Computed values

formula & system & method & remark & defect level (0/-2) above E$_V$ of a-In$_3$GaZn$_2$O$_8$ [eV] \\
\hline
near-interfacial O_i defect in an a-HfO$_2$/a-In$_3$GaZn$_2$O$_8$ stack & 5.8 Å into the amorphous In3GaZn2O8 from interface 2, bonded to 1 O at charge +2, bonded to 1 Ga + 2 In + 1 Zn at charge -2 & HISS & one site in one model; the defect moves or rebonds away from this site; not converged with the cell's size; the same calculation in HSE06 missed its lab check & 2.08 \\